Simulation summary

alpha-Al₂O₃, pair made of chlorine replacing oxygen and gallium replacing aluminum, charge -1, atom: Cl with 3 Al at 2.13 to 2.23 Å, 1 Ga at 2.55 Å and 4 O at 2.69 to 2.74 Å, part of the defect
functional: HSE06 ΔSCF on r2SCAN geometries
remark: such values missed their lab check, which had only other elements
Cl 2p core-level shift with respect to Cl_O in the +1 charge state: -1.61 eV